Computed values

formula & system & functional & remark & net Mo growth per cycle (100 °C) [atoms/nm²] & net Mo growth per cycle (200 °C) [atoms/nm²] & net Mo growth per cycle (300 °C) [atoms/nm²] & net Mo growth per cycle (400 °C) [atoms/nm²] \\
\hline
thermal ALD of Mo on Mo(110) from MoHCp(CO)3, then HCHO & doses: 10 Pa for 2 s then 100 Pa for 10 s, with 5 s purges & a mean-field microkinetic model on r2SCAN+rVV10//rev-vdW-DF2 (worse than guessing on published processes) & this model missed its lab check; the model has no sink for the precursor's carbon, so any that stays limits growth; saturation is unsure, as dense layers rebuild the surface; no growth of Mo, with solid C favoured; that may be false, as this functional puts deposition too far uphill & 0.00 & 0.00 & 0.00 & 0.00 \\